r2SCAN+rVV10 run on Hf2TiO6(1 1 0) surface [P42/mnm] finished: ionization potential = 7.78 eV
r²SCAN run on CaLaN4 [P4/mmm] finished: density = 4.70 g/cm³, energy above competing phases = 59 meV/atom, cohesive energy = 4.98 eV/atom, states at Fermi level = 0.44 per eV per atom
r²SCAN run on RaGe6N8 [Imm2] finished: net magnetic moment = 0.00 μB per atom
r2SCAN+rVV10 run on alpha-Bi2O2(SeO3) finished: bulk modulus = 51 GPa